Computed values

crystal	symmetry	system	theory	isotropic ¹³C hyperfine coupling constant [MHz]	dipolar part of the ¹³C hyperfine interaction, (A∥ − A_iso)/2 [MHz]	Voronoi atomic spin population ρ [electrons]
4H-carborundum	P6₃mc	complex of substitutional magnesium on the silicon site and a hydrogen interstitial (Mg(Si)–Hᵢ), 4H polytype, charge 0, spin 1/2, on the quasi-cubic site of Si, about C1 symmetry, nucleus: C with 3 Si at 1.82 to 1.84 Å and 1 Mg at 2.06 Å, 3.5 Å from the atom with the most spin	PBEsol on HSE06 geometries	7.71	12.3	0.122